Calculated properties

At the PBEsol level, copper on a lattice site in alpha-tin (Fd-3m, cubic) (1 of 32 replaced) shows an electronic DOS in a window of about ±0.4 eV centered on the Fermi energy of 0.290 states/eV per atom.

At the BEEF-vdW level, triclinic Ti2Al5 (P-1, triclinic) shows an electronic DOS in a window of about ±0.4 eV centered on the Fermi energy of 0.617 states/eV per atom.

At the r²SCAN+D3(BJ) level, a mercury dopant on a zinc site in monoclinic Sr2RuZnO6 (C2/m, monoclinic) (1 of 4 replaced) shows an electronic DOS in a window of about ±0.4 eV centered on the Fermi energy of 0.328 states/eV per atom, a degree of spin polarisation around E_F of 91.83 %, a cell spin magnetic moment of 8.002 Bohr magnetons and a largest local spin magnetic moment μ_spin of 1.241 Bohr magnetons.

According to r2SCAN, Mn substituting for Mo in TaMoFe4 (F-43m) (1 in 4) has an electronic DOS in a window of about ±0.4 eV centered on the Fermi energy of 0.690 states/eV per atom, a degree of spin polarisation around E_F of 12.64 %, a cell spin magnetic moment of 41.08 Bohr magnetons and a largest local spin magnetic moment μ_spin of 3.630 Bohr magnetons.

At the mBEEF level, a lithium dopant on a platinum site in L12 PtNi3 (Pm-3m, cubic) (1 of 8 replaced) shows an electronic DOS in a window of about ±0.4 eV centered on the Fermi energy of 0.715 states/eV per atom, a degree of spin polarisation around E_F of -55.35 %, a cell spin magnetic moment of 22.01 Bohr magnetons and a largest local spin magnetic moment μ_spin of 0.885 Bohr magnetons.

At the v2-sregTM level, a neutral hydrogen interstitial in orthorhombic LaZrCo10 (Pmmm, orthorhombic) (simulation box of 24 atoms) shows an electronic DOS in a window of about ±0.4 eV centered on the Fermi energy of 1.086 states/eV per atom, a degree of spin polarisation around E_F of -66.35 %, a cell spin magnetic moment of 27.11 Bohr magnetons and a largest local spin magnetic moment μ_spin of 1.609 Bohr magnetons.

At the HISS level, orthorhombic Ta2TiW3Mo10 (Pmmm, orthorhombic) shows an electronic DOS in a window of about ±0.4 eV centered on the Fermi energy of 0.372 states/eV per atom.

According to r²SCAN+rVV10, rhombohedral Ti2Co3Ni (R-3m, rhombohedral) (remark: doubtful: the cells may be in different spin or electronic states, so their differences needn't come from the stated change) has an electronic DOS in a window of about ±0.4 eV centered on the Fermi energy of 1.292 states/eV per atom.

At the PBEsol level, Y3Pd3Ag2 (P63/mcm) shows an electronic DOS in a window of about ±0.4 eV centered on the Fermi energy of 0.633 states/eV per atom.

According to HSE06, MgGa5 (R32) (remark: doubtful) has an electronic DOS in a window of about ±0.4 eV centered on the Fermi energy of 0.304 states/eV per atom.

At the SOGGA level, a neutral Ar interstitial in YZrZn (Cmcm) (36-atom cell) shows an electronic DOS in a window of about ±0.4 eV centered on the Fermi energy of 0.788 states/eV per atom.

At the r2SCAN level, a neutral boron interstitial in tetragonal TaWRu6 (P4/mmm, tetragonal) (simulation box of 32 atoms) shows an electronic DOS in a window of about ±0.4 eV centered on the Fermi energy of 0.861 states/eV per atom.

According to PBEsol, neutral antisite gallium on the zinc sublattice in tetragonal Ti2ZnGa (P4/mmm, tetragonal) (simulation box of 32 atoms) has an electronic DOS in a window of about ±0.4 eV centered on the Fermi energy of 0.840 states/eV per atom.

At the PBEsol level, tetragonal TaPdZn2 (P4/mmm, tetragonal) shows an electronic DOS in a window of about ±0.4 eV centered on the Fermi energy of 0.431 states/eV per atom.

According to optB86b-vdW, hexagonal MgSc4C2S (P-6m2, hexagonal) has an electronic DOS in a window of about ±0.4 eV centered on the Fermi energy of 0.516 states/eV per atom.

At the HSE06 level, a gallium dopant on an aluminum site (next to 6 Al and 4 Ni) in monoclinic CaNi5Al7 (C2, monoclinic) (1 of 14 replaced) shows an electronic DOS in a window of about ±0.4 eV centered on the Fermi energy of 0.330 states/eV per atom.

At the r²SCAN+D3(BJ) level, a neutral vacancy on the platinum sublattice (site 4 of 4) in trigonal ordered PtS0.75Te1.25 (P3m1, trigonal) (simulation box of 36 atoms) shows an electronic DOS in a window of about ±0.4 eV centered on the Fermi energy of 0.364 states/eV per atom.

According to HSE06, a gold dopant on an iridium site (next to 6 Ir, 2 Ru and 5 Si) in orthorhombic RuIr3Si2 (Pmc21, orthorhombic) (1 of 12 replaced) has an electronic DOS in a window of about ±0.4 eV centered on the Fermi energy of 0.281 states/eV per atom.

At the PBEsol level, hexagonal Zr6CoIn2 (P-62m, hexagonal) shows an electronic DOS in a window of about ±0.4 eV centered on the Fermi energy of 1.121 states/eV per atom.

According to r²SCAN+rVV10, N substituting for S (site 6 of 8) in Mo2VReS8 (Cm) (1 in 16) has an electronic DOS in a window of about ±0.4 eV centered on the Fermi energy of 0.286 states/eV per atom.

At the r²SCAN+rVV10 level, a neutral vacancy on the vanadium sublattice in cubic VCr4Al (F-43m, cubic) (simulation box of 24 atoms) shows an electronic DOS in a window of about ±0.4 eV centered on the Fermi energy of 0.777 states/eV per atom.

According to PBEsol, tetragonal Co4Pd4PtNi4 (I4/m, tetragonal) has an electronic DOS in a window of about ±0.4 eV centered on the Fermi energy of 1.214 states/eV per atom, a degree of spin polarisation around E_F of -63.95 %, a largest local spin magnetic moment μ_spin of 1.871 Bohr magnetons and an enthalpy of mixing ΔH_mix from the I4/m end members Co4Pt5Ni4 and Co4Pd5Ni4 of 9.891 meV/atom.

According to PBEsol, a neutral Ag-on-Ir antisite in MgIrAgIn (F-43m) (32-atom cell) has an electronic DOS in a window of about ±0.4 eV centered on the Fermi energy of 0.377 states/eV per atom.

At the r²SCAN+SOC level, a silver dopant on a zirconium site in tetragonal Co2ZrSi2 (I4/mmm, tetragonal) (1 of 5 replaced) shows an electronic DOS in a window of about ±0.4 eV centered on the Fermi energy of 0.469 states/eV per atom.